compound  space group  system  functional  remark  result
δ-Al3Pd2(0001) surface  -  -  r2SCAN meta-GGA  -  work function 4.4 eV
CuLaO6SrTi  Pmma  -  r²SCAN+U  -  net magnetic moment 0.0 μB per atom
Ca2NNaTe  Imma  -  HSE06+D3  -  volume 21 Å³ per atom
AlAsO4  P-1  V_O^{0} defect, in the oxygen-rich limit  r2SCAN meta-GGA  -  formation energy 2.0 eV
Fe2Mn2Si2TiW  I-42d  -  r2SCAN meta-GGA  -  density 9.11 g/cm³; energy above competing phases 91 meV/atom; cohesive energy 5.02 eV/atom
AlCuMn2O6  C2/m  -  r²SCAN+U  the magnetic order is undecided  net magnetic moment 0.6 μB per atom
BeCdS2  P41212  -  r²SCAN+rVV10  -  volume 20 Å³ per atom
As2Te3  C2  -  r²SCAN+rVV10  -  shear modulus 11 GPa; Young's modulus 28 GPa